trigonal Ga3AlAs4 in P3m1, #156, +0.5% biaxial strain in the (0001) plane by SevenNet-0 (machine-learned potential) => total energy per atom referenced to zero strain 0.445 meV per atom, ⟨σ_∥⟩ (tension positive) 0.592 GPa
tetragonal SnSi4C5 in I-4m2, #119, +3% biaxial strain in the (100) plane, other dimensions held by GGA-PBEsol => total energy per atom referenced to zero strain 30.77 meV per atom, ⟨σ_∥⟩ (tension positive) 13.76 GPa
WZ aluminium arsenide, +1.5% shear strain between [0001] and [11-20] by LDA => total energy per atom referenced to zero strain 0.506 meV per atom, shear stress τ 0.478 GPa
monoclinic W2NbMoGe2Si6 in Pm, #6, -1% biaxial strain in the (001) plane by PET-MAD-S 1.6 (machine-learned potential) => total energy per atom referenced to zero strain 3.452 meV per atom, ⟨σ_∥⟩ (tension positive) -4.063 GPa
wurtzite SiGe, -1.2% uniaxial strain along [11-20] by Tersoff (force field) => total energy per atom referenced to zero strain 1.397 meV per atom, longitudinal stress in uniaxial tension (+) or compression (−) -1.730 GPa
monoclinic Ga3AlN4 in Pm, #6, +2% biaxial strain in the (001) plane, other dimensions held by GFN1-xTB (tight binding) => total energy per atom referenced to zero strain 7.172 meV per atom, ⟨σ_∥⟩ (tension positive) 4.248 GPa
beta-lithium aluminide, +2% biaxial strain in the (111) plane, other dimensions held by MACE-MPA-0 (machine-learned potential) => total energy per atom referenced to zero strain 5.122 meV per atom, ⟨σ_∥⟩ (tension positive) 2.468 GPa
trigonal SnSSe in P-3m1, #164, -2.4% biaxial strain in the (0001) plane, other dimensions held by LDA => total energy per atom referenced to zero strain 14.71 meV per atom, ⟨σ_∥⟩ (tension positive) -4.274 GPa
La-123 (LaBCO), +1.6% biaxial strain in the (001) plane, other dimensions held by GGA-PBEsol => total energy per atom referenced to zero strain 6.415 meV per atom, ⟨σ_∥⟩ (tension positive) 4.917 GPa
monoclinic MnFe2 in C2/m, #12, -2.4% biaxial strain in the (010) plane by MACE-MPA-0 (machine-learned potential) => total energy per atom referenced to zero strain 12.20 meV per atom, ⟨σ_∥⟩ (tension positive) -8.670 GPa
tetragonal GeSi4C5 in I-4m2, #119, +2.4% uniaxial strain along [110], other dimensions held by r2SCAN+D3(BJ) => total energy per atom referenced to zero strain 7.597 meV per atom, longitudinal stress in uniaxial tension (+) or compression (−) 9.577 GPa
hexagonal V2SiN2S2 in P-6m2, #187, -2.4% biaxial strain in the (0001) plane, other dimensions held by r2SCAN+rVV10 => total energy per atom referenced to zero strain 24.92 meV per atom, ⟨σ_∥⟩ (tension positive) -15.16 GPa
tetragonal HfZr3O8 in P-4m2, #115, +1.6% biaxial strain in the (001) plane by r²SCAN => total energy per atom referenced to zero strain 9.870 meV per atom, ⟨σ_∥⟩ (tension positive) 8.991 GPa
HfSSe, 2D sheet, -0.8% uniaxial strain along a shortest lattice vector by LDA => total energy per atom referenced to zero strain 0.797 meV per atom, σ_2D (uniaxial, tensile positive) -0.642 N/m
monoclinic Ga6PAs2Sb3 in Pm, #6, +1% uniaxial strain along [010], other dimensions held by PET-OMat-S (machine-learned potential) => total energy per atom referenced to zero strain 0.820 meV per atom, longitudinal stress in uniaxial tension (+) or compression (−) 0.977 GPa
tetragonal Fe5Pt3Ni2 in P4/mmm, #123, +0.75% uniaxial strain along [100] by PET-OMat-S (machine-learned potential) => total energy per atom referenced to zero strain 0.621 meV per atom, longitudinal stress in uniaxial tension (+) or compression (−) 1.870 GPa